| formula | space group | system | method | result |
|---|---|---|---|---|
| Y4SiGeTe2 | Imma | Imma order with 46% unlike pairs | DFT (r2SCAN) | E − E(P2/m ordering) 3.188 meV per atom |
| Nb6Au7 | R-3m | - | hybrid DFT (HSE06) | computed electronic band gap 0.00 eV |